Calculated properties

| Crystal | Space group | System | Functional | Remark | Result |
|---|---|---|---|---|---|
| 4H-SiC | P63mc | As on Si's site next to Ti on Si's site, 4H polytype, charge 0, spin 1/2, on the hexagonal site of Si and the quasi-cubic site of Si, about Cs symmetry, nucleus: C with 3 Si at 1.89 to 1.91 Å and 1 As at 1.94 Å, 4.96 Å from the atom with the most spin | DD-PBE0 on HSE06 geometries | - | A_iso(¹³C) 12.5 MHz; ¹³C anisotropic hyperfine parameter b (A∥ = a + 2b) 1.91 MHz; spin density integrated over the atom's Voronoi cell 0.019 electrons |
| wurtzite AlN with hafnium substituted on 6.25% of cation sites and a compensating cation-vacancy concentration of 2.08% of cation sites | - | (0001) epitaxial film, biaxial strain of +2%, alloy modelled by one Al44Hf3N48 SQS, spatially uniform P reversal passing through hexagonal BN-like layers | r2SCAN+rVV10 | this method missed its lab check; real films switch at far lower fields | Ec,int from the path's maximum slope, forward direction 21.4 MV/cm; backward-switching intrinsic Ec, from the steepest gradient of the energy–polarization path 21.6 MV/cm |
| reaction NiCp2* + O* → Ni(Cp)* + cyclo[CH(O)CHCHCHCH]* on Ni(111) | - | - | r2SCAN+rVV10//rev-vdW-DF2 | this method puts whole depositions too far uphill | reaction energy for separately adsorbed reactants and products -0.73 eV |
| elementary step CO2* → CO* + O* on the O-precovered (17.0 per nm²) Si-terminated Mo3Si(110) surface | - | slab area 1.35 × 10⁻¹⁴ cm² per cell | rev-vdW-DF2 | this method missed its lab check on clean surfaces' barriers; the layer has a lower arrangement that the search missed; the surface itself rearranges; counts from the reactant's rearranged layer; the top may be too high, as its layer is in a higher form than the reactant's; the search may have missed a lower arrangement of the layer; may include a further rebuilding of the surface | saddle-point energy with respect to the gaseous reactant 1.48 eV |
| otherwise clean adatom-reconstructed Si(111)-2×2 surface | - | reaction F* + H* → HF(g) (recombinative desorption) at an adatom and the nearest rest atom (Ge-F and Ge-H), slab model with a 1.54 nm² lateral cell | rev-vdW-DF2//r2SCAN+rVV10 | r2SCAN+rVV10 missed its lab check on barriers | Ea 1.72 eV; reverse barrier from the adsorbed products 0.36 eV |
| reaction TaF5* → TaF4* + F* on Si-terminated TaSi2(10-12) precovered with 3.9 N(CH3)2 per nm² | - | slab area 1.53 × 10⁻¹⁴ cm² per cell | harmonic transition-state theory on RPBE//rev-vdW-DF2 | the layer rearranges into a higher form than its reference, and a lower one may exist; may be too fast, as any rise to the separated fragments isn't counted; the reactant is unbound in this method, so this means little | decadic logarithm of the forward rate coefficient in s⁻¹ at 200 °C -20.5; decadic logarithm of the forward rate coefficient in s⁻¹ at 300 °C -15.1; decadic logarithm of the forward rate coefficient in s⁻¹ at 400 °C -11.3 |
| α-quartz SiO2(10-10) with 7.6 vicinal silanols per nm² | - | etch step (*O)SiF3 + HF(g) → *OH + SiF4(g) (HF breaking the last Si-O back bond, with a neighbouring group of the surface as the proton's relay; once the site has reacted with 2 HF), simulation box with 1.31 nm² in-plane area | HSE06-D3(BJ)//r2SCAN+rVV10 with a ωB97M-V cluster correction | r2SCAN+rVV10 missed its lab check on barriers; a better way to the gas may need less; a higher saddle may lie on the way; other bonds change too; the saddle covers only a later part of the step | overall reaction barrier, taken as the greatest climb from any state to a later one on the energy profile including desorption 0.81 eV |
| tetragonal HfO4Si | I4_1/amd, no. 141 | N_O-Ti_Hf pair, charge 0, spin 1/2, about Cs symmetry, nucleus: Si with 3 O at 1.62 to 1.63 Å and 1 N at 1.73 Å, 1.73 Å from the atom with the most spin | HSE06 | - | spin density integrated over the atom's Voronoi cell 0.015 electrons; Ns↑ − Ns↓ in the atom's PAW sphere -0.004 electrons; p-projected spin magnetization within the atom's PAW sphere -0.004 electrons; atomic d spin population ρd (PAW sphere) 0.009 electrons |
| amorphous mixed oxide of indium, gallium and zinc in the atomic proportions 3:1:2 | - | In atom (bonded to 6 O; 2.63 Å from the defect) at interstitial H (charge -1; as a hydroxyl; nearest metals Ga at 2.3 Å, Zn at 2.5 Å, In at 2.6 Å, In at 2.8 Å and Zn at 2.8 Å) | HSE06 on r2SCAN geometries | such values missed their lab check, which had only other elements; a learned potential made the glass; it may ionize in a larger cell; metals trap two of the electrons, and in HSE06 such forms are almost never as stable as charge +1 | C_Q(¹¹⁵In) -155 MHz |
| elementary step cyclo[C(CH2CH3)(SiH3)CHCHCHCH]* → C5H4Et* + SiH3* on the CoSi2(110) surface terminated by both cobalt and silicon | - | - | harmonic transition-state theory on optB88-vdW//rev-vdW-DF2 | the same calculation in rev-vdW-DF2 missed its lab check on barriers; a lower path, on which other bonds change too, may exist; it probably has a faster way to split | decadic logarithm of the forward rate coefficient in s⁻¹ at 200 °C -6.8; decadic logarithm of the forward rate coefficient in s⁻¹ at 300 °C -3.3; decadic logarithm of the forward rate coefficient in s⁻¹ at 400 °C -0.8; log₁₀(k_−1/s⁻¹), reverse step, per site with θ = 1 for each reacting adsorbate, T = 300 °C -9.6; log10 of the reactive sticking coefficient at 300 °C -9.9 |
| Al(CH3CH(CH2)CH3)3/NiAl(100) (Al-terminated) | - | - | detailed balance with unit sticking on optB88-vdW//rev-vdW-DF2 | the same calculation in rev-vdW-DF2 missed its lab check on binding energies; some starts fell apart, so it may be short-lived | log10 of the thermal desorption rate constant k_des in s⁻¹ at 200 °C -1.4; log10 of the thermal desorption rate constant k_des in s⁻¹ at 300 °C 2.2; log10 of the thermal desorption rate constant k_des in s⁻¹ at 400 °C 4.6 |
| defective α-AlF3(01-12) surface with one AlF3 added as an ad-unit | - | ligand transfer F* + AlCl(CH3)2 → CH3* + AlFCl(CH3), which hands CH3 to the added Al atom (originally bonded to 5 F), periodic surface cell, 1.92 nm² in area | HSE06-D3(BJ)//r2SCAN+rVV10 | r2SCAN+rVV10 missed its lab check on barriers; a higher saddle may lie on the way; a more strongly bound state lies off this path; the barrier may be largely the molecule's release from another site | effective barrier including desorption, defined as the largest rise from any state to a later state 2.02 eV |